First-principles data

formula, space group, method, remark, average electronic part of the relative permittivity, long-wavelength index of refraction (isotropic average)
Cu8SeO3, F-43m, PBEsol, doubtful, 9.451, 3.074
β-Y2NCl3, -, r2SCAN, -, 3.705, 1.925